Simulation summary

CaMg4Cu2 in #136 | DFT-r2SCAN | ρλ product along the least favorable axis: 16.2 ×10⁻¹⁶ Ω m²
ordered Zr0.8Ti0.2In in #123 | DFT-r2SCAN | shortest Ti–In bond length: 3.03 Å | shortest In–In bond length: 3.11 Å | shortest Zr–Zr bond length: 3.11 Å
ordered Hf0.5Ti0.5As in #164 | DFT-r2SCAN | shortest Ti–As bond length: 2.62 Å | shortest Hf–As bond length: 2.71 Å
KNiRhBr6 in P312 | r2SCAN+U+rVV10 shifted to the HSE06 gap | n(0): 2.04 | high-frequency dielectric constant: 4.17 | real part of the complex refractive index at 589 nm: 2.16 | Δn(λ → ∞): 0.104 | birefringence at 589 nm: 0.150 | ν_d: 9.9